Calculations on the recoil ejection of Cl from the surface of β-Si3N4(0001) with 6.0 Cl and 6.0 NH per nm² (PKA: outermost Cl with 1 Cl–Si bond to the surface, direction: outward normal, cell: 1.50 nm², temperature: 0 K) with r2SCAN+rVV10 on r2SCAN geometries (remark: not checked against measurements) yield an unrelaxed removal energy of neutral Cl (all atoms fixed) of 4.99 eV.
Calculations on the recoil ejection of AlF from the surface of fluorinated α-Al2O3(0001), with 5.1 terminal F and 5.1 bridging F per nm² (kick along the outward normal to the group AlF as a whole, which has 2 Al-O and 1 Al-F bonds to the surface and whose Al lies 1.61 Å below the highest atom, 1.37 nm² cell at 0 K) with DFT (r2SCAN) (remark: not checked against measurements) yield an energy to remove a neutral AlF fragment to infinity without any relaxation of 10.71 eV.
Calculations on the recoil ejection of SiF3 from the surface of Si(111):H (1 H per top Si) + 2.6 HF/nm² (COM kick to SiF3 along the outward normal, 1 Si-Si bond to slab, group's Si at depth 0.65 Å from topmost atom, A_cell = 1.15 nm², T = 0 K) with PBEsol on r2SCAN geometries (remark: the same calculation in r2SCAN missed its lab check on differences between elements' cohesive energies) yield an energy to remove a neutral SiF3 fragment to infinity without any relaxation of 3.33 eV.
With DFT (r2SCAN), we obtain for the recoil ejection of H from the surface of initially clean Cu(111) with 6.1 H atoms added per nm² (topmost H, bonded to 3 Cu atoms of the slab, initial velocity along the outward normal, 0.66 nm² supercell, T = 0 K) (remark: this method missed its lab check on differences between elements' cohesive energies) an unrelaxed removal energy of neutral H (all atoms fixed) of 2.73 eV.
With r2SCAN+rVV10 on r2SCAN geometries, we obtain for the recoil ejection of GeH2 from the surface of Si0.5Ge0.5(100)-(2×1), with one H on each dimer atom, then modified (added HCl: 1.6 per nm²) (kick along the outward normal to the group GeH2 as a whole, which has 1 Ge-Ge and 1 Ge-Si bonds to the surface and whose Ge lies 1.82 Å below the highest atom, 1.22 nm² cell at 0 K) (remark: not checked against measurements) an energy to remove a neutral GeH2 fragment to infinity without any relaxation of 4.58 eV.
With RPBE on r2SCAN geometries, we obtain for the recoil ejection of F from the surface of initially clean W(110) with 3.5 F atoms added per nm² (topmost F, bonded to 2 W atoms of the slab, initial velocity along the outward normal, 0.85 nm² supercell, T = 0 K) (remark: the same calculation in r2SCAN missed its lab check on differences between elements' cohesive energies) an unrelaxed removal energy of neutral F (all atoms fixed) of 4.81 eV.
With RPBE on r2SCAN geometries, we obtain for the recoil ejection of N from the surface of bare AlN(10-10) (kick along the outward normal to the N atom, which has 4 N-Al bonds to the surface and lies 0.84 Å below the highest atom, 0.93 nm² cell at 0 K) (remark: not checked against measurements) an unrelaxed removal energy of neutral N (all atoms fixed) of 9.38 eV.
With r2SCAN+rVV10 on r2SCAN geometries, we obtain for the recoil ejection of Al from the surface of clean Al(110) (kick along the outward normal to the Al atom, which has 7 Al-Al bonds to the surface and is outermost, 0.90 nm² cell at 0 K) (remark: the same calculation in r2SCAN missed its lab check on differences between elements' cohesive energies) an unrelaxed removal energy of neutral Al (all atoms fixed) of 4.00 eV.
With HSE06 on r2SCAN geometries, we obtain for the recoil ejection of MoO6S from the surface of monolayer of MoS2, then modified (added O: 5.7 per nm²) (kick along the outward normal to the group MoO6S as a whole, which has 1 Mo-O bond to the surface and whose Mo lies 2.66 Å below the highest atom, 1.40 nm² cell at 0 K) (remark: not checked against measurements) an energy to remove a neutral MoO6S fragment to infinity without any relaxation of 2.77 eV.
With RPBE on r2SCAN geometries, we obtain for the recoil ejection of O from the surface of bare α-quartz SiO2(0001), closed by siloxane bridges (kick 25° from the outward normal at a random open azimuth to the O atom, which has 2 O-Si bonds to the surface and is outermost, 1.44 nm² cell at 0 K) (remark: not checked against measurements) an unrelaxed removal energy of neutral O (all atoms fixed) of 8.29 eV.
With PBEsol on r2SCAN geometries, we obtain for the recoil ejection of S from the surface of bare zinc-blende ZnS(110) (kick along the outward normal to the S atom, which has 3 S-Zn bonds to the surface and lies 0.01 Å below the highest atom, 1.22 nm² cell at 0 K) (remark: not checked against measurements) an unrelaxed removal energy of neutral S (all atoms fixed) of 6.88 eV.